Computed values

When the (110) surface of tetragonal ordered GaSb0.5P0.5 [I-42d] is calculated with r2SCAN, the γ_surf is 0.68 J m⁻². We ran r2SCAN on the (101) surface of tetragonal PbAu2O4 [I4_1/a] (remark: may be polar) and found that its γ_surf is 1.17 J m⁻². When the (120) surface of orthorhombic GdGaO3 [Pnma] is calculated with r2SCAN, the γ_surf is 1.48 J m⁻². We ran r2SCAN on the (331) surface of W3Ni2CP [Fd-3m] (no spin) and found that its γ_surf is 2.78 J m⁻². When the (0001) surface of hexagonal MgZr4Al3C5Bi2 [P-6m2] is calculated with r2SCAN, the γ_surf is 0.13 J m⁻². When the (10-2) surface of NaCaSbO4 [P21/c] is calculated with r2SCAN, the γ_surf is 0.99 J m⁻². We ran r2SCAN on the (21-30) surface of Ca6RuPd2 [P-62m] and found that its γ_surf is 0.63 J m⁻². We ran r2SCAN on the (201) surface of monoclinic Na2Ta5N8 [P2/c] and found that its γ_surf is 1.14 J m⁻². When the (210) surface of tetragonal Cs2(SH)(SeH) [P4_2/m] is calculated with r²SCAN+rVV10, the γ_surf is 0.31 J m⁻². We ran r2SCAN on the (311) surface of cubic TiIrGe [F-43m] and found that its γ_surf is 1.56 J m⁻². We ran r2SCAN on the (301) surface of CsScAl4CTe2Se4 [I-4m2] (remark: perhaps lowered by a distortion) and found that its γ_surf is 0.62 J m⁻². We ran r²SCAN+rVV10 on the (10-1) surface of monoclinic InGaI3 [P2_1/c] and found that its γ_surf is 0.17 J m⁻². When the (0001) surface of rhombohedral Ag4CrSn3Te8 [R-3m] is calculated with r2SCAN, the γ_surf is 0.41 J m⁻². We ran r2SCAN on the (110) surface of orthorhombic MnCo5Pt4 [Cmcm] and found that its γ_surf is 2.02 J m⁻². We ran r2SCAN on the (100) surface of KCuGe [P213] and found that its γ_surf is 0.43 J m⁻². We ran r2SCAN on the (113) surface of tetragonal Y2Pd5Si2 [P4/mmm] and found that its γ_surf is 1.45 J m⁻². When the (01-11) surface of trigonal Sm2TaC2N [P-3m1] is calculated with r2SCAN, the γ_surf is 1.20 J m⁻². When the (111) surface of tetragonal LiHgCd3InTe2Se4 [P-42_1m] is calculated with r2SCAN, the γ_surf is 0.36 J m⁻². When the (001) surface of MgRhAl [Imm2] is calculated with PBEsol, the γ_surf is 0.95 J m⁻². When the (210) surface of cubic Li2MgMn3O8 [P4_332] is calculated with r2SCAN, the γ_surf is 1.63 J m⁻². We ran r²SCAN+rVV10 on the (100) surface of orthorhombic ordered In0.5Ga0.5I2 [Pnna] and found that its γ_surf is 0.16 J m⁻². We ran r2SCAN on the (11-20) surface of rhombohedral Nd3YAl4O12 [R-3c] and found that its γ_surf is 1.61 J m⁻². We ran r2SCAN on the (111) surface of Tl3YO6 [Ia-3] and found that its γ_surf is 0.72 J m⁻². We ran r2SCAN on the (10-16) surface of trigonal Zr3Ta8C7 [P-3m1] and found that its γ_surf is 2.30 J m⁻². We ran r²SCAN+rVV10 on the (021) surface of K2NH2 [C2] (remark: perhaps lowered by a distortion) and found that its γ_surf is 0.13 J m⁻². We ran r2SCAN on the (102) surface of orthorhombic BaMg4Ga [Pmma] and found that its γ_surf is 0.66 J m⁻². When the (02-21) surface of rhombohedral PbCoMnF6 [R3] is calculated with r2SCAN, the γ_surf is 0.49 J m⁻². We ran r2SCAN on the (100) surface of orthorhombic HfSnO4 [Cmmm] and found that its γ_surf is 1.40 J m⁻². When the (010) surface of orthorhombic CaTiN2 [Pmmn] is calculated with r2SCAN, the γ_surf is 1.28 J m⁻². When the (100) surface of MgPtTe [F-43m] is calculated with r²SCAN+rVV10, the γ_surf is 0.93 J m⁻². We ran r2SCAN on the (10-17) surface of Ti4Mo3Co [R-3m] and found that its γ_surf is 2.34 J m⁻². We ran r²SCAN+U on the (21-31) surface of rhombohedral Mg3Mn3V4O16 [R32] (remark: perhaps lowered by a distortion) and found that its γ_surf is 1.02 J m⁻².